- interstitial Ge in a-C:H (36 at.% H), q = 0, mean over supercells: HSE06 on r2SCAN geometries (remark: not checked against measurements; the glass is a bond-switching model; an electronic state is unsure; charge or spin leaves the guest in some cells; a lower path may be missing; the glass settles at the lowest site, which raises the barrier) overall barrier to travel 10 Å from the most stable position 2.79 eV
- an extra Ag atom in amorphous silicon oxycarbide with 9% C and no H, charge +1, mean over cells: r2SCAN meta-GGA (remark: not checked against measurements; the glass is a bond-switching model) overall barrier to travel 10 Å from the most stable position 0.73 eV
- Bi interstitial in hydrogenated amorphous silicon nitride (a-SiN:H, 20 at.% H), q = 0, mean over supercells: PBEsol on r2SCAN geometries (remark: not checked against measurements; the glass is a bond-switching model; a lower path may be missing; charge or spin leaves the guest in some cells; an electronic state is unsure) overall barrier to travel 10 Å from the most stable position 3.63 eV
- excess Pd atom in non-crystalline InGaZnO4, q = +2, mean over supercells: HSE06 on r2SCAN geometries (remark: not checked against measurements; a learned potential made the glass; a saddle is unconfirmed; a lower path may be missing) overall barrier to travel 10 Å from the most stable position 3.02 eV
- an extra Au atom in fluorosilicate glass (SiOF) with 7% F, charge 0, mean over cells: DD-PBE0 on r2SCAN geometries (remark: not checked against measurements; the glass is a bond-switching model) overall barrier to travel 10 Å from the most stable position 0.98 eV
- excess Ni atom in non-crystalline Al3O3N, q = 0, mean over supercells: PBEsol on r2SCAN geometries (remark: not checked against measurements; a learned potential made the glass; a lower path may be missing) overall barrier to travel 10 Å from the most stable position 2.15 eV
- Mg_i in a-SiCN:H ([H] = 21 at.%), q = 0, mean over supercells: PBEsol on r2SCAN geometries (remark: not checked against measurements; the glass is a bond-switching model; the guest binds to a flaw of the glass in some cells; a lower path may be missing; the glass settles at the lowest site, which raises the barrier) overall barrier to travel 10 Å from the most stable position 2.48 eV
- interstitial In in a-SiOₓ with stoichiometry parameter x = 1.75, q = +1, mean over supercells: PBEsol on r2SCAN geometries (remark: not checked against measurements; the glass is a bond-switching model) overall barrier to travel 10 Å from the most stable position 0.95 eV